Task: estimate the DFT (r2SCAN) result for Ge1 S1 Sc4 Se2 [P2/m, No. 10].
Answer: electronic DOS at the Fermi energy 0.38 per eV per atom

Task: estimate the DFT (r2SCAN) result for Rh7Pt [Fm-3m].
Answer: shortest Rh–Pt distance 2.70 Å and shortest Rh–Rh bond length 2.70 Å